First-principles data

With r²SCAN+rVV10, we obtain for CsAt<sub>2</sub> (No. 139) an electron mass (in the ab plane) of 1.8 m_e and an electron mass (along c) of 0.21 m_e.

With r²SCAN, we obtain for Ag<sub>3</sub>SF (No. 14) an electron mass (at 4° from c) of 0.46 m_e, an electron mass (along b) of 0.77 m_e and an electron mass (at 4° from the normal to the bc plane) of 1.1 m_e.

Calculations on Tl<sub>2</sub>Ni<sub>3</sub>F<sub>8</sub> (No. 12) with r²SCAN+U yield an electron mass (along b) of 0.88 m_e, an electron mass (at 9° from the normal to the ab plane) of 1.1 m_e and an electron mass (at 9° from a) of 4.1 m_e.

With r²SCAN+rVV10, we obtain for Na2Y(CO3)2(OH) (C2/c) an electron mass (at 9° from c) of 1.3 m_e, an electron mass (at 9° from the normal to the bc plane) of 2.3 m_e and an electron mass (along b) of 3.6 m_e.

With r²SCAN, we obtain for Ba<sub>2</sub>ThHfO<sub>6</sub> (No. 87) an electron mass (in the ab plane) of 0.96 m_e and an electron mass (along c) of 0.78 m_e.

With r²SCAN+rVV10, we obtain for C<sub>12</sub>H<sub>14</sub>BiBr<sub>5</sub>N<sub>2</sub> (No. 4) an electron mass (along a) of 2.1 m_e, an electron mass (along b) of 5.2 m_e and an electron mass (normal to the ab plane) of 14 m_e.

Calculations on K<sub>2</sub>LiAsO<sub>4</sub> (No. 12) with r²SCAN yield an electron mass (at 18° from the normal to the bc plane) of 0.49 m_e, an electron mass (along b) of 0.53 m_e and an electron mass (at 18° from c) of 0.54 m_e.

Calculations on C<sub>15</sub>H<sub>8</sub>F<sub>2</sub>O (No. 31) with r²SCAN+rVV10 yield an electron mass (along b) of 3.6 m_e.

With r²SCAN, we obtain for CaLaON (No. 57) an electron mass (along c) of 0.39 m_e, an electron mass (along b) of 0.83 m_e and an electron mass (along a) of 1.4 m_e.

Calculations on BaSiTeO6 (P-31c) with r²SCAN yield an electron mass (in the ab plane) of 0.49 m_e and an electron mass (along c) of 1.1 m_e.

Calculations on RbBe<sub>2</sub>AsH<sub>2</sub> (No. 63) with r²SCAN yield an electron mass (along a) of 0.37 m_e, an electron mass (along c) of 0.79 m_e and an electron mass (along b) of 0.92 m_e.

Calculations on K<sub>4</sub>SiO<sub>4</sub> (No. 14) with r²SCAN yield an electron mass (at 3° from [10−1]) of 0.52 m_e and an electron mass (across that direction) of 0.50 m_e.

Calculations on K<sub>6</sub>OCl<sub>4</sub> (No. 167) with r²SCAN+rVV10 yield an electron mass (in the ab plane) of 0.47 m_e and an electron mass (along c) of 0.49 m_e.

Calculations on KGdCoO3 (Cmcm) with r²SCAN+U yield an electron mass (along c) of 0.59 m_e and an electron mass (along a) of 0.83 m_e.

With r²SCAN+U+rVV10, we obtain for V<sub>2</sub>Te<sub>2</sub>O<sub>7</sub>F<sub>2</sub> (No. 2) an electron mass (at 5° from the normal to the ab plane) of 2.0 m_e, an electron mass (at 26° from the normal to the bc plane) of 2.3 m_e and an electron mass (at 26° from b) of 3.3 m_e.

Calculations on Ba<sub>3</sub>UN<sub>4</sub> (No. 42) with r²SCAN yield an electron mass (along b) of 2.8 m_e, an electron mass (along a) of 6.5 m_e and an electron mass (along c) of 9.0 m_e.

With r²SCAN+rVV10, we obtain for Fr2ZrS3 (Cmcm) an electron mass (along c) of 0.33 m_e, an electron mass (along a) of 5.6 m_e and an electron mass (along b) of 10 m_e.

With r²SCAN, we obtain for LuAc<sub>2</sub>SbO<sub>7</sub> (No. 74) an electron mass (along c) of 0.39 m_e, an electron mass (along b) of 0.43 m_e and an electron mass (along a) of 0.49 m_e.

With r²SCAN+rVV10, we obtain for MgCdTe<sub>2</sub> (No. 156) an electron mass (in the ab plane) of 0.14 m_e and an electron mass (along c) of 0.18 m_e.

With r²SCAN+rVV10, we obtain for RbSrInBr6 (P-31c) an electron mass (in the ab plane) of 0.86 m_e and an electron mass (along c) of 1.1 m_e.

With r²SCAN+rVV10, we obtain for OsIBr3 (Cc) an electron mass (normal to the ab plane) of 2.4 m_e, an electron mass (along b) of 4.5 m_e and an electron mass (along a) of 14 m_e.

With r²SCAN, we obtain for Na<sub>2</sub>Er<sub>2</sub>O(BO<sub>3</sub>)<sub>2</sub> (No. 14) an electron mass (along b) of 0.56 m_e, an electron mass (at 8° from the normal to the ab plane) of 0.57 m_e and an electron mass (at 8° from a) of 0.61 m_e.

Calculations on TaSbO<sub>4</sub> (No. 52) with r²SCAN yield an electron mass (along a) of 1.3 m_e, an electron mass (along c) of 1.5 m_e and an electron mass (along b) of 1.9 m_e.

Calculations on Hf<sub>2</sub>ON<sub>2</sub> (No. 1) with r²SCAN yield an electron mass (at 12° from [11−1]) of 0.64 m_e, an electron mass (at 20° from [011]) of 0.71 m_e and an electron mass (at 6° from [101]) of 0.75 m_e.